First-principles data

Crystal, System, Method, Computed minimum vertical band gap [eV]
thortveitite-type Sc₂Ge₂O₇, +3% (100) biaxial strain, DD-RSH-CAM, 7.911